Within HSE06 on r²SCAN geometries, an O atom (bonded to 1 In and 2 Zn; 3.54 Å from the defect) at an O vacancy holding two H (charge +2; as one H on metal and a hydroxyl; the missing O was bonded to 2 In and 2 Zn; nearest metals In at 2.2 Å, In at 2.6 Å, Zn at 2.7 Å, Zn at 3.0 Å and In at 3.8 Å) in amorphous In-Ga-Zn oxide (In:Ga:Zn = 2:1:2) (remark: such values missed their lab check; a learned potential made the glass; the structure isn't a minimum in HSE06) is found to have a nuclear quadrupole coupling constant C_Q of ¹⁷O of 4.68 MHz.
Within LAK on r²SCAN geometries, an O atom (bonded to 3 In at 2.07 to 2.11 Å) in amorphous indium gallium zinc oxide with an atomic ratio of In:Ga:Zn = 2:1:1 (defect-free, quenched sample 3) (remark: such values missed their lab check; a learned potential made the glass) is found to have a nuclear quadrupole coupling constant C_Q of ¹⁷O of 3.47 MHz.
An O atom (bonded to 1 In, 1 Ga and 2 Zn at 1.93 to 2.19 Å) in amorphous indium gallium zinc oxide with an atomic ratio of In:Ga:Zn = 1:1:2 (defect-free, quenched sample 3) was studied in r²SCAN with semicore states (remark: such values missed their lab check; a learned potential made the glass), where its nuclear quadrupole coupling constant C_Q of ¹⁷O equals 2.45 MHz.
Within LAK on r²SCAN geometries, an O atom (bonded to 2 In and 2 Zn; 3.44 Å from the defect) at an O vacancy (charge +2; the missing O was bonded to 2 In and 1 Zn; nearest metals In at 2.0 Å, In at 2.1 Å, Zn at 2.3 Å, Ga at 3.1 Å and Zn at 3.2 Å) in reduced-density amorphous InGaZnO4 (ρ = 5.24 g cm⁻³) (remark: such values missed their lab check; a learned potential made the glass; includes a lasting rearrangement of the glass; the sign means little, as η is near 1) is found to have a nuclear quadrupole coupling constant C_Q of ¹⁷O of -3.63 MHz.
An O atom (bonded to 2 Ga and 1 Zn; 3.51 Å from the defect) at an O vacancy holding one H (charge +1; as H on metal; the missing O was bonded to 1 In, 1 Ga and 1 Zn; nearest metals Zn at 1.8 Å, In at 2.2 Å, Ga at 2.7 Å, Zn at 3.3 Å and Zn at 3.7 Å) in amorphous indium gallium zinc oxide with an atomic ratio of In:Ga:Zn = 1:3:2 was studied in r²SCAN (remark: such values missed their lab check; a learned potential made the glass), where its nuclear quadrupole coupling constant C_Q of ¹⁷O equals 5.17 MHz and its quadrupole asymmetry parameter η equals 0.39.
Within LAK on r²SCAN geometries, an O atom (bonded to 1 In, 1 Ga and 2 Zn; 3.09 Å from the defect) at an O vacancy (charge 0; the missing O was bonded to 1 Ga and 2 Zn; nearest metals Zn at 1.6 Å, Ga at 1.6 Å, Zn at 2.2 Å, Zn at 2.6 Å and Ga at 3.3 Å) in amorphous indium gallium zinc oxide with an atomic ratio of In:Ga:Zn = 1:3:6 (remark: such values missed their lab check; a learned potential made the glass) is found to have a nuclear quadrupole coupling constant C_Q of ¹⁷O of -2.44 MHz.
An O atom (bonded to 2 In, 1 Ga and 1 Zn at 1.86 to 2.24 Å) in amorphous indium gallium zinc oxide with an atomic ratio of In:Ga:Zn = 1:2:1 (defect-free, quenched sample 2) was studied in r²SCAN with semicore states (remark: such values missed their lab check; a learned potential made the glass; the sign means little, as η is near 1), where its nuclear quadrupole coupling constant C_Q of ¹⁷O equals -2.50 MHz.
Within r²SCAN with semicore states, an O atom (bonded to 1 Ga and 2 Zn at 1.79 to 1.93 Å) in amorphous Ga-Zn oxide (Ga:Zn = 1:5) (defect-free, quenched sample 2) (remark: such values missed their lab check; a learned potential made the glass) is found to have a nuclear quadrupole coupling constant C_Q of ¹⁷O of -3.61 MHz.
Within HSE06 on r²SCAN geometries, an O atom (bonded to 1 In and 2 Zn at 1.88 to 2.07 Å) in amorphous In-Ga-Zn oxide (In:Ga:Zn = 3:1:1) (defect-free, quenched sample 2) (remark: such values missed their lab check; a learned potential made the glass; the sign means little, as η is near 1) is found to have a nuclear quadrupole coupling constant C_Q of ¹⁷O of -5.39 MHz.
Within HSE06 on r²SCAN geometries, an O atom (bonded to 2 Ga and 1 Zn; 3.89 Å from the defect) at interstitial H (charge +1; as a hydroxyl; nearest metals Ga at 2.2 Å, Ga at 2.3 Å, Ga at 2.6 Å, Ga at 2.8 Å and Ga at 3.4 Å) in amorphous Ga-Zn oxide (Ga:Zn = 2:1) (remark: such values missed their lab check; a learned potential made the glass) is found to have a nuclear quadrupole coupling constant C_Q of ¹⁷O of 4.53 MHz.
An O atom (bonded to 3 In and 1 Zn; to 4 In without the defect; 3.51 Å from the defect) at interstitial H (charge +1; as a hydroxyl; nearest metals In at 2.5 Å, In at 2.7 Å, In at 2.7 Å, Zn at 2.8 Å and Zn at 2.9 Å) in amorphous InZnO_x (In/Zn = 1/1) was studied in HSE06 on r²SCAN geometries (remark: such values missed their lab check; a learned potential made the glass; includes a lasting rearrangement of the glass), where its nuclear quadrupole coupling constant C_Q of ¹⁷O equals 2.49 MHz.
Within r²SCAN, an O atom (bonded to 2 In and 2 Zn at 2.05 to 2.16 Å) in amorphous indium gallium zinc oxide with an atomic ratio of In:Ga:Zn = 3:1:2 (defect-free, quenched sample 7) (remark: such values missed their lab check; a learned potential made the glass) is found to have a nuclear quadrupole coupling constant C_Q of ¹⁷O of -3.02 MHz and a quadrupole asymmetry parameter η of 0.66.